Calculations on tetragonal ordered Sn0.25Si0.75 [P-4m2] ((001) biaxial strain, ε = -3%) with PET-OMat-S (machine-learned potential) yield an energy relative to the unstrained cell of 16.03 meV/atom and a mean in-plane stress, positive in tension of -3.785 GPa.